Computed values

r²SCAN run on CoSi2 (Fm-3m), (111) cleavage through a layer of substitutional Ni on Co sites, fluorite (C1) structure, 2.05 Ni atoms/nm², i.e. 1 per 4 primitive cells of the cleavage plane, no net charge in the cell, fracture between atomic planes separated by 1.53 Å, both surfaces terminated by Si (remark: not checked against measurements) finished: change in the relaxed work of separation per Ni atom (its segregation energy from the crystal to the new surface, negative if it embrittles) = -0.11 eV, relative change in the relaxed work of separation (from the pure crystal's) = -1.1 %, relaxed work of separation (both faces together) = 3.32 J/m²
HSE06 run on hafnon (HfSiO4), complex formed by a silicon monovacancy and a titanium atom occupying a hafnium lattice site (V_Si–Ti_Hf), charge -3, spin 1/2, about Cs symmetry, nucleus: O with 1 Si at 1.62 Å and 2 Hf at 2.26 to 2.27 Å, 2.21 Å from the atom with the most spin finished: isotropic ¹⁷O hyperfine coupling a = -83.6 MHz, axial ¹⁷O hyperfine coupling b (A∥ = a + 2b) = -14.0 MHz, quadrupole coupling eQVzz/h of ¹⁷O = -3.93 MHz, field-gradient asymmetry η = 0.88, net spin on the atom (in its Voronoi cell) = 0.084 electrons, net s spin on the atom (in its PAW sphere) = 0.010 electrons
HSE06 + one-dimensional multiphonon theory run on cubic InP (F-43m), sodium atom occupying an indium lattice site (Na_In), M_tot = 1 μ_B at q = -1, M_tot = 0 μ_B at q = -2 (remark: from an extrapolated curve; near or past the s-wave limit, so it only shows fast capture; such values missed their lab check badly, and real capture can be far faster) finished: direct multiphonon capture cross-section at 300 K (hole capture at charge -2) = 1.6e-13 cm², direct multiphonon capture cross-section at 150 K (hole capture at charge -2) = 7.4e-14 cm², direct multiphonon capture cross-section at 450 K (hole capture at charge -2) = 1.9e-13 cm², direct multiphonon capture coefficient at 300 K (hole capture at charge -2) = 2.2e-06 cm³/s, activation energy of the capture cross-section near 300 K (hole capture at charge -2) = 0.02 eV
HSE06 on r2SCAN geometries run on an extra Zr atom in hydrogenated amorphous silicon nitride (SiN:H) with 20% H, charge +2, Fermi level at mid-gap, mean over cells' lowest sites (remark: not checked against measurements; the glass is a bond-switching model) finished: solution energy (against a free Zr atom) = -5.61 eV
r2SCAN with half a core hole run on amorphous indium gallium oxide with an atomic In:Ga ratio of 1:1, O atom (neighbours In at 2.22 Å (which has 5 O), In at 2.24 Å (5 O), Ga at 2.24 Å (5 O), In at 2.30 Å (5 O); 2.42 Å from the defect) at an O vacancy (charge +2; the missing O was bonded to 2 In and 1 Ga; nearest metals In at 1.9 Å, In at 2.3 Å, Ga at 2.6 Å, Ga at 3.1 Å and In at 3.2 Å) (remark: such values missed their lab check; a learned potential made the glass) finished: shift of the onset of the O K-edge absorption (relative to the same atom without the defect) = -0.12 eV, shift of the centroid of the O K-edge absorption (relative to the same atom without the defect) = -0.33 eV
r²SCAN run on monoclinic HfO2 (P21/c), complex formed by a hydrogen interstitial and a titanium atom occupying a hafnium lattice site (H_i–Ti_Hf), total magnetic moment 0 μB for q = -1 and 1 μB for q = -2, metastable configuration at q = -2 (remark: one charge is never the lowest (negative U); the pair isn't bound at some charges; the host also self-traps holes; such values missed their lab check) finished: emission width at 0 K (hole capture at charge -2) = 0.51 eV
r2SCAN ΔSCF run on zinc-blende ZnS (F-43m), zinc–sulfur divacancy (V_Zn–V_S), charge 0, atom: S with 3 Zn at 2.25 to 2.27 Å, 2.2 Å from the defect (remark: such values missed their lab check, which had only other elements) finished: core-level S 2p binding-energy shift (relative to the perfect crystal) = -0.92 eV, initial-state part of the S 2p shift (relative to the perfect crystal) = -0.97 eV, final-state (screening) part of the S 2p shift (relative to the perfect crystal) = 0.05 eV
LAK on r2SCAN geometries run on amorphous In-Ga-Zn oxide (In:Ga:Zn = 1:4:1), Ga atom (bonded to 4 O; to 5 O without the defect; 2.04 Å from the defect) at an O vacancy holding one H (charge +1; as H on metal; the missing O was bonded to 1 In and 2 Ga; nearest metals Ga at 2.0 Å, In at 2.1 Å, Ga at 2.2 Å, Ga at 3.1 Å and In at 3.6 Å) (remark: such values missed their lab check; a learned potential made the glass) finished: quadrupole coupling C_Q of ⁷¹Ga = -24.1 MHz